First-principles data

crystal & case & functional & remark & reaction energy for chemisorption from the gas, with reaction at the surface (negative = exothermic) [eV] \\
\hline
NF3 adsorbed on α-cristobalite SiO2(101) with 2.4 OSiMe3 and 2.4 OH per nm² & coverage 0.61 per nm², reacted: split into CH3NF2 (with CH3 from the surface, unbound) and F (on Si), 1 F-N bond opened & rev-vdW-DF2//r2SCAN+rVV10 & not checked against measurements; one of several forms of this termination; other products may be lower & -3.53 \\
CF$_3$COOH adsorbed on Cl-terminated Si(100)-(2×1) with one Cl per dimer atom & coverage 0.85 per nm², reacted: 1 of its O on 1 Si, 1 of its C on 1 Si, inserted into a surface bond, and in the surface 1 Si-Si bond opened & r2SCAN+rVV10 & not checked against measurements; other products may be lower & -0.46 \\